- glassy LaSiON (19.1 at.% La, 19.1 at.% Si, 51.9 at.% O and 9.9 at.% N): r2SCAN (remark: a learned potential made the glass) formation energy -3.031 eV/atom
- amorphous La50Hf35Pb15 oxide: r²SCAN with HSE06's shift (remark: a learned potential made the glass) theoretical Tauc gap 3.71 eV, refractive index at 633 nm 2.115
- glassy S-As-Ge (31 at.% As and 19 at.% Ge, balance S): r²SCAN+D3 (remark: a learned potential made the glass) formation energy -0.135 eV/atom
- glassy S-Te-Sb-Ge (37 at.% Te, 8 at.% Sb and 5 at.% Ge, balance S): r²SCAN+rVV10 (remark: a learned potential made the glass) density 4.201 g/cm³, Young's modulus 17.4 GPa, mean coordination 2.26, mean bond length 2.469 Å, formation energy 0.00547 eV/atom